{"formula": "NaMgHBr2", "sg": "Pmmm, orthorhombic", "xc": "GGA-PBE", "calculated smallest direct gap [eV]": 3.998}
{"formula": "FeRhAsBi", "sg": "P3m1, trigonal", "xc": "PET-OMat-S (machine-learned potential)", "remark": "not the ground state", "bulk modulus [GPa]": 71}
{"formula": "MoFeB2", "sg": "Pmc21, orthorhombic", "xc": "RPBE", "density of states within about 0.2 eV of the Fermi level [states/eV per atom]": 0.578, "spin polarisation near the Fermi level [%]": -36.79, "largest spin moment on one atom [μB]": 1.648}
{"formula": "Pb2NbSnO6", "sg": "P4/mmm", "case": "at 2.5 GPa", "xc": "r²SCAN", "calculated band gap [eV]": 0.00}
{"formula": "CoIr2", "sg": "P-3m1", "case": "+1% biaxial strain in the (0001) plane", "xc": "GGA-PBEsol", "strain normal to the (0001) plane [%]": -0.512}
{"formula": "VW2N3", "sg": "R32", "case": "R32 order with 42% unlike pairs", "xc": "RPBE", "remark": "doubtful: it includes the strain energy of another functional's geometry", "formation energy [eV/atom]": -0.29}
{"formula": "WGeSi", "sg": "I4mm", "case": "at 3 GPa", "xc": "GGA-PBEsol", "volume [Å³/atom]": 13.9}
{"formula": "BaCa2PbO", "sg": "P4/mmm", "case": "+1% biaxial strain in the (100) plane", "xc": "SevenNet-0 (machine-learned potential)", "lowest optical phonon at the zone centre (negative if imaginary) [cm⁻¹]": 21.15}
{"formula": "CuSnAl2S5", "sg": "P3m1, trigonal", "case": "at 8 GPa", "xc": "GGA-PBE", "calculated band gap [eV]": 0.00}
{"formula": "PbSnI6", "case": "isolated sheet, +4.8% biaxial strain in its plane", "xc": "DFT-LDA", "electron affinity [eV]": 5.51}
{"formula": "Ti5Nb2C3N4", "sg": "R3m, rhombohedral", "case": "at 16 GPa", "xc": "r²SCAN", "volume [Å³/atom]": 9.7}
{"formula": "CdHgS2", "sg": "P3m1, trigonal", "case": "+2.4% biaxial strain in the (10-10) plane", "xc": "Stillinger-Weber (force field)", "volume [Å³/atom]": 25.7}
{"formula": "4H-gold", "sg": "P63/mmc, hexagonal", "case": "-1.5% uniaxial strain along [0001]", "xc": "RPBE", "remark": "doubtful: the k-mesh, or the interpolation on it, may be too coarse", "density of states within about 0.2 eV of the Fermi level [states/eV per atom]": 0.293}
{"formula": "SiGe7", "sg": "Cm", "case": "-2% biaxial strain in the (010) plane", "xc": "GFN1-xTB (tight binding)", "volume [Å³/atom]": 23.5}
{"formula": "W4MoN5", "sg": "P-6m2, hexagonal", "case": "+1.6% biaxial strain in the (0001) plane, other dimensions held", "xc": "GGA-PBEsol", "calculated band gap [eV]": 0.00}
{"formula": "GeSb2S4", "case": "isolated sheet", "xc": "rev-vdW-DF2", "remark": "doubtful", "electron affinity [eV]": 6.10}